First-principles data

Task: estimate the r2SCAN result for Ag4BiP10 in R3m (remark: metallic, and in good metals electrons carry most of the heat).
Answer: bulk over shear modulus 2.37, longitudinal sound speed 4.31 km/s, transverse sound speed 2.24 km/s, mean sound speed 2.51 km/s, Debye temperature 271 K and minimum lattice thermal conductivity 0.64 W/(m K)